compound & system & method & remark & energy from the valence band maximum to the vacuum level (average of both surfaces) [eV] & E_ea averaged over the two sides [eV] & calculated band gap (counting any surface states) [eV] \\
\hline
freestanding Hf0.5Zr0.5O2 membrane with (001) faces and 6 cation layers, derived from the tetragonal P42/nmc polymorph & indexed on a 3.6 × 3.6 × 5.2 Å cell, Hf and Zr in alternate planes, at +1.5% biaxial strain, bare, held to its symmetry & one-shot HSE06 on r2SCAN+rVV10 orbitals and geometries & not checked against measurements; keeps its phase only while its symmetry is held; the k-mesh can miss a band edge & 8.19 & 3.01 & 5.2 \\
freestanding HfO2 membrane with (001) faces and 8 cation layers, derived from the monoclinic P21/c polymorph & bare slab, in-plane cell relaxed, areas from the unrelaxed cell & r2SCAN+rVV10 & not checked against measurements; the k-mesh can miss a band edge & 7.73 & 3.28 & 4.5 \\
freestanding ZrO2 membrane with (100) faces and 8 cation layers, derived from the tetragonal P42/nmc polymorph & -1.5% biaxially strained bare slab, indexed to a 3.6 × 3.6 × 5.2 Å cell & r2SCAN+rVV10 & not checked against measurements; the film left that phase as it relaxed, and what it became depends on the search; the k-mesh can miss a band edge & 5.85 & 1.97 & 3.9 \\